Calculated properties

glassy InGaZnO4, H atom (neighbours Zn at 1.66 Å (which has 3 O), In at 1.95 Å (4 O); nearest O at 2.75 and 2.78 Å) at an O vacancy holding two H (charge 0; as two H on metals; the missing O was bonded to 3 In and 1 Zn; nearest metals In at 2.1 Å, In at 2.3 Å, Zn at 2.3 Å, In at 2.4 Å and Zn at 2.9 Å) by LAK on r²SCAN geometries (remark: such values missed their lab check, which had only other elements; a learned potential made the glass; includes a lasting rearrangement of the glass) → nuclear quadrupole coupling constant C_Q of ²H 0.049 MHz, asymmetry parameter of the nuclear quadrupole interaction 0.67